ordered ScSeI₀.₅Br₀.₅ (Pmm2) was studied in r²SCAN+rVV10, where its E_form equals -1.85 eV per atom.

Within DFT (PBE), BiWSe3 (P21) is found to have an E_form of -0.36 eV per atom.